Computed values

Calculations on a neutral cerium vacancy (V_Ce) in MgCe₂Si₂ in P4/mbm (30 atoms/cell) with PBEsol yield a N(E) within ~0.4 eV of E_F of 3.317 states/eV per atom, a total magnetization of the cell of 4.801 Bohr magnetons and a largest atomic spin magnetic moment of 0.430 Bohr magnetons. With HSE06, we obtain for neutral antisite nickel on the ruthenium sublattice (Ni_Ru) in Sc₂Ru₃Ni in R3̄m (24 atoms/cell) a N(E) within ~0.4 eV of E_F of 0.507 states/eV per atom. With PBEsol, we obtain for substitutional nickel on the chromium site (Ni_Cr) in Ta₃Nb₂CrC₆ in P3m1 (1 out of 4) a N(E) within ~0.4 eV of E_F of 0.424 states/eV per atom, a spin polarization ratio near the Fermi energy of 2.31 % and a largest atomic spin magnetic moment of 1.397 Bohr magnetons. With r²SCAN, we obtain for substitutional lithium on the copper site (Li_Cu) (site 2 of 2) in Cu₃Sn in I4/mmm (1 out of 24) a N(E) within ~0.4 eV of E_F of 0.257 states/eV per atom. Calculations on substitutional hafnium on the tantalum site (Hf_Ta) (15-fold site) in Ta₃GaC in Cmcm (1 out of 18) with GAM yield a N(E) within ~0.4 eV of E_F of 0.382 states/eV per atom. With AM05, we obtain for substitutional magnesium on the silver site (Mg_Ag) in YAgAl in P3m1 (1 out of 18) a N(E) within ~0.4 eV of E_F of 0.630 states/eV per atom. Calculations on a neutral palladium vacancy (V_Pd) (site 2 of 5) in ZrPd₁₄Au in P4/mmm (32 atoms/cell) with HSE06 yield a N(E) within ~0.4 eV of E_F of 0.796 states/eV per atom. Calculations on Ga2Al6N7P in P3m1 with HSE06 yield a N(E) within ~0.4 eV of E_F of 0.049 states/eV per atom. With r2SCAN+D3(BJ), we obtain for neutral antisite copper on the indium sublattice (Cu_In) (site 3 of 3) in Pd₆CuIn₅ in C2/m (24 atoms/cell) a N(E) within ~0.4 eV of E_F of 0.361 states/eV per atom. Calculations on neutral antisite niobium on the zirconium sublattice (Nb_Zr) in Zr₂Nb₂C₃ in R3̄m (28 atoms/cell) with vdW-DF3-opt2 yield a N(E) within ~0.4 eV of E_F of 0.531 states/eV per atom. Calculations on substitutional gallium on the aluminum site (Ga_Al) (site 6 of 9) in Pt₄Cu₂Al₉ in P3m1 (1 out of 27) with PBEsol yield a N(E) within ~0.4 eV of E_F of 0.202 states/eV per atom. Calculations on Ge substituting for Sb in Ca3InNSb2 in Immm (1 in 10) with PBEsol yield a N(E) within ~0.4 eV of E_F of 0.270 states/eV per atom. Calculations on Pt₂Cu₁₃ in P1̄ with r2SCAN+SOC yield a N(E) within ~0.4 eV of E_F of 0.322 states/eV per atom. Calculations on In substituting for Si in CsCl-type RuSi in Pm-3m (1 in 16) with SOGGA yield a N(E) within ~0.4 eV of E_F of 0.163 states/eV per atom. Calculations on Ca₂AgAuPb₄ in P4̄m2 with r2SCAN+SOC yield a N(E) within ~0.4 eV of E_F of 0.444 states/eV per atom. Calculations on ZrTaSn₂S₈ in P2/m with HSE06+D3(BJ) yield a N(E) within ~0.4 eV of E_F of 0.165 states/eV per atom.